formula  system  functional  remark  ground-state q_Bader(Mo) [e]  final-state Bader charge of Mo, including the core-hole charge [e]
adsorbate-free Mo (110) facet  surface Mo atom (bonded to 10 Mo, and to Al of the adsorbate; 0.1 Å below the adsorbate-free surface's top heavy atom) beside intact adsorbed AlMe2(OiPr), adsorbed at an areal density of 0.89/nm²  r²SCAN on r²SCAN+rVV10 geometries  at best metastable, as a reacted form is lower  -0.52  -0.95